DFT results

Q: What does r²SCAN give for fcc Al Σ5(210)[001] STGB (Hg on a host site at the boundary) (one Hg atom per 0.18 nm² of boundary, pulled along its normal at 0 K with the lateral lattice held, 32-site bicrystal 4.0 Å across at its narrowest with boundaries 15 Å apart, strain counted from the clean bicrystal's length) (remark: not fully relaxed)?
A: The largest void radius at 12% strain (measured to the nearest nucleus) is 2.5 Å and the largest lateral slip between neighbouring atoms (at 12% strain) is 3.5 Å.